Simulation summary

## cubic CCr3Ta3 (space group Fd-3m, cubic)
DFT (r2SCAN) results
crystal density: 12.58 g/cm3
decomposition energy (negative if stable): 90 meV atom⁻¹
cohesive energy (E_coh): 6.17 eV atom⁻¹
electronic density of states at the Fermi level N(EF): 0.14 per eV per atom

## orthorhombic As6BaLa7STe (space group Pmmm, orthorhombic)
r2SCAN+rVV10 results
crystal density: 5.88 g/cm3
decomposition energy (negative if stable): 55 meV atom⁻¹
cohesive energy (E_coh): 5.40 eV atom⁻¹
electronic density of states at the Fermi level N(EF): 0.18 per eV per atom

## Ir4GaB3 (space group Pmmm)
DFT (r2SCAN) results
crystal density: 15.03 g/cm3
decomposition energy (negative if stable): 232 meV atom⁻¹
cohesive energy (E_coh): 6.29 eV atom⁻¹
electronic density of states at the Fermi level N(EF): 0.29 per eV per atom

## Ta2O5 (space group C2/m)
DFT (r2SCAN) results
crystal density: 8.26 g/cm3
decomposition energy (negative if stable): 35 meV atom⁻¹
cohesive energy (E_coh): 7.36 eV atom⁻¹
experiment: Ta2O5 (phase not stated): density 8.2 g/cm³ (given as specific gravity), cohesive energy 7.16 eV per atom (atomization enthalpy at 298 K, from measured heats, thermochemical cycle)